Calculated properties

1. Si$_2$Cl$_6$ on Si-CH$_3$-terminated α-cristobalite SiO$_2$(101) (4.9 Si-CH$_3$ per nm²), coverage 0.61 per nm², intact: ωB97M-V//r2SCAN+rVV10 (remark: not checked against measurements) E$_{ad}$ (negative values indicate attraction to the surface) -0.45 eV